* (31-2)-oriented monoclinic Sr₃La₂N₄ surface in C2/m, monoclinic, top layer La, then Sr₃N₄: r²SCAN vertical relaxation of surface lanthanum (negative towards the centre of the slab) 0.37 angstrom
* w-aluminium nitride, C_{N}-Ti_{Al} pair: HSE06 (remark: C_N–Ti_Al(+4) may not be converged; C_N(+5) may not be converged) Eb for p-type limit, EF = Ev (positive if bound) -1.36 eV